| compound | space group | case | theory | remark | result |
|---|---|---|---|---|---|
| BaPdZnSi (barium palladium zinc silicide) | #160 | - | PET-OMAD-S (machine-learned potential) | - | maximum zone-centre phonon frequency ω_max of the modelled cell 321.6 1/cm |
| Si₂SnGe | #9 | - | PET-OMAD-S (machine-learned potential) | - | maximum zone-centre phonon frequency ω_max of the modelled cell 473.7 1/cm; mixing energy relative to SiGe and SiSn in the C2/c structure 10.02 meV/atom |
| RbNa2Ce3S6 | C2/m | - | GGA-PBEsol | - | maximum zone-centre phonon frequency ω_max of the modelled cell 253.2 1/cm; largest local magnetic moment (spin contribution) 0.886 μB; mixing energy relative to RbCeS₂ and NaCeS₂ in the R3̄m structure 29.11 meV/atom |
| Sr₄SeS₃ | #65 | - | HSE | - | maximum zone-centre phonon frequency ω_max of the modelled cell 236.5 1/cm |
| NiCN₂ | #166 | -1.5% biaxial strain in the (0001) plane | HSE | - | maximum zone-centre phonon frequency ω_max of the modelled cell 2273 1/cm; largest local magnetic moment (spin contribution) 1.648 μB; strain energy 2.946 meV/atom; average of the two in-plane principal stresses (tension taken as positive) -3.203 GPa |
| NiGa₂Se₄ (nickel gallium selenide) | #121 | - | r²SCAN | doubtful: the run may have ended in a false, metastable or unconverged electronic or spin state | maximum zone-centre phonon frequency ω_max of the modelled cell 328.6 1/cm |
| Mn₃PtP (manganese platinum phosphide) | #115 | - | SevenNet-0 (machine-learned potential) | doubtful: it relaxed to a cell whose proportions differ from the given one's by over 8% | maximum zone-centre phonon frequency ω_max of the modelled cell 474.9 1/cm |
| BiLuSrBaO₆ | #216 | - | r²SCAN+D3(BJ) | - | maximum zone-centre phonon frequency ω_max of the modelled cell 744.1 1/cm |
| Sn₃Pb₃SeS₅ | #8 | - | rVV10 | - | maximum zone-centre phonon frequency ω_max of the modelled cell 222.5 1/cm; mixing energy relative to PbSnSe₂ and PbSnS₂ in the R3m structure 0.913 meV/atom |
| chalcopyrite InLiTe₂ | #122 | - | HSE | - | maximum zone-centre phonon frequency ω_max of the modelled cell 315.3 1/cm |
| Mg₂Sb₃As | #5 | - | SevenNet-0 (machine-learned potential) | - | maximum zone-centre phonon frequency ω_max of the modelled cell 245.1 1/cm; mixing energy relative to MgAs₂ and MgSb₂ in the I4122 structure -11.54 meV/atom |
| SnAg₂STeSe | #9 | - | r²SCAN | - | maximum zone-centre phonon frequency ω_max of the modelled cell 286.2 1/cm; mixing energy relative to Ag₂SnSSe₂ and Ag₂SnSTe₂ in the Cmc21 structure 1.789 meV/atom |
| Ag2SiTe3 | Cm | - | r²SCAN | - | maximum zone-centre phonon frequency ω_max of the modelled cell 367.3 1/cm |
| Y₆C₃Se₂S | #12 | - | r²SCAN | - | maximum zone-centre phonon frequency ω_max of the modelled cell 461.9 1/cm; mixing energy relative to Y₂CS and Y₂CSe in the R3̄m structure 4.845 meV/atom |
| K₂PdS₃ (potassium palladium sulfide) | #12 | - | HSE | - | maximum zone-centre phonon frequency ω_max of the modelled cell 309.2 1/cm |
| La₂ZnHg₅Si₂ (lanthanum zinc mercury silicide) | #38 | - | SevenNet-0 (machine-learned potential) | - | maximum zone-centre phonon frequency ω_max of the modelled cell 331.5 1/cm; mixing energy relative to LaZn₃Si and LaHg₃Si in the I4mm structure 11.04 meV/atom |
| AlInSe2 | P4/mmm | - | MACE-MPA-0 (machine-learned potential) | - | maximum zone-centre phonon frequency ω_max of the modelled cell 156.2 1/cm; mixing energy relative to InSe and AlSe in the Fm3̄m structure 51.44 meV/atom |
| intermetallic SrMg₄ | #69 | - | PET-MAD-S 1.6 (machine-learned potential) | - | maximum zone-centre phonon frequency ω_max of the modelled cell 271.3 1/cm |
| BaClBr | P4/nmm | - | r²SCAN | - | maximum zone-centre phonon frequency ω_max of the modelled cell 166.4 1/cm |
| Si₂N₂O | #9 | - | GGA-PBEsol | - | maximum zone-centre phonon frequency ω_max of the modelled cell 983.4 1/cm |
| TaVRh2 | P4/mmm | - | PET-OMat-S (machine-learned potential) | - | maximum zone-centre phonon frequency ω_max of the modelled cell 240.9 1/cm; mixing energy relative to VRh and TaRh in the P4/mmm structure -4.492 meV/atom |
| ScInO₃ (scandium indium oxide) | #31 | - | GGA-PBEsol | - | maximum zone-centre phonon frequency ω_max of the modelled cell 621.7 1/cm |
| Cu2CrScO4 | P2/m | on the lattice of Cu2CrGaO4 | r²SCAN | - | maximum zone-centre phonon frequency ω_max of the modelled cell 797.0 1/cm; largest local magnetic moment (spin contribution) 2.544 μB |
| ZnSrBaO₂Br₂ | #8 | - | r²SCAN | - | maximum zone-centre phonon frequency ω_max of the modelled cell 690.4 1/cm; mixing energy relative to Ba₂ZnO₂Br₂ and Sr₂ZnO₂Br₂ in the C2/m structure 6.601 meV/atom |
| intermetallic Hf₂Au₂InGa | #115 | - | MACE-MPA-0 (machine-learned potential) | - | maximum zone-centre phonon frequency ω_max of the modelled cell 165.8 1/cm; mixing energy relative to HfAuIn and HfAuGa in the F4̄3m structure 11.95 meV/atom |
| TaNbAgCl₁₂ (tantalum niobium silver chloride) | #1 | - | r²SCAN+D3(BJ) | - | maximum zone-centre phonon frequency ω_max of the modelled cell 409.9 1/cm; mixing energy relative to Ta₂AgCl₁₂ and Nb₂AgCl₁₂ in the P1̄ structure -0.051 meV/atom |
| ScYRb₂SeS₃ | #6 | - | HSE | - | maximum zone-centre phonon frequency ω_max of the modelled cell 293.2 1/cm; mixing energy relative to Rb₂YScSe₄ and Rb₂YScS₄ in the P2/m structure 1.805 meV/atom |
| KNa₂TlBr₄ (potassium sodium thallium bromide) | #10 | - | PBEsol+D3 | - | maximum zone-centre phonon frequency ω_max of the modelled cell 184.0 1/cm |
| stannite Cu2ZnGeS4 | I-42m | - | SevenNet-0 (machine-learned potential) | - | maximum zone-centre phonon frequency ω_max of the modelled cell 322.5 1/cm |
| CdZn₃SSeTe₂ | #8 | - | HSE | - | maximum zone-centre phonon frequency ω_max of the modelled cell 276.5 1/cm; mixing energy relative to Cd₄SSeTe₂ and Zn₄SSeTe₂ in the I4̄2m structure 5.928 meV/atom |
| Rb₂MnI₄ (rubidium manganese iodide) | #139 | -2.25% biaxial strain in the (001) plane, other dimensions held | GGA-PBEsol | - | maximum zone-centre phonon frequency ω_max of the modelled cell 166.9 1/cm; largest local magnetic moment (spin contribution) 4.292 μB; strain energy 4.868 meV/atom; average of the two in-plane principal stresses (tension taken as positive) -0.910 GPa |
| AgNCS | #11 | - | LDA | doubtful: it relaxed to a cell whose proportions differ from the given one's by over 8% | maximum zone-centre phonon frequency ω_max of the modelled cell 2066 1/cm |